Calculations on an O atom (bonded to 2 In and 2 Zn; 3.52 Å from the defect) at interstitial H (charge +1; as a hydroxyl; nearest metals In at 2.8 Å, In at 2.8 Å, Ga at 2.8 Å, In at 2.9 Å and Ga at 2.9 Å) in a-InGaZnO₄ (low density, 4.75 g/cc) with DFT-r2SCAN (remark: not checked against measurements; a learned potential made the glass; without the cell's charged background, about 0.2 eV higher per unit of positive charge; with the core hole its sign may differ) yield an initial-state O 1s binding-energy shift (relative to its element's mean in the defect-free film) of 0.01 eV and an initial-state O 1s binding-energy shift (relative to the same atom without the defect) of 0.12 eV.